At the DD-PBE0 on HSE06 geometries level, substitutional Be on the Ga site adjacent to an As-site vacancy in gallium arsenide (GaAs) (charge +1, spin 1/2, about Cs symmetry, nucleus: As with 4 Ga at 2.45 to 2.47 Å, 2.45 Å from the atom with the most spin) (remark: this charge is never the stable one) shows a quadrupole coupling eQVzz/h of ⁷⁵As of 22.1 MHz and a net spin on the atom (in its Voronoi cell) of 0.047 electrons.